DFT results

CsGeBiI6 (P-31c) by MACE-MPA-0 (machine-learned potential) -> bulk modulus 9 GPa
SrMg2NiF8 (P2/m) by MACE-MPA-0 (machine-learned potential) -> bulk modulus 79 GPa
PbPdZr (F-43m), on the lattice of TiPdPb by r2SCAN -> bulk modulus 171 GPa
Ga2La3Rh2Zn (Ima2) by PET-OMat-S (machine-learned potential) -> bulk modulus 57 GPa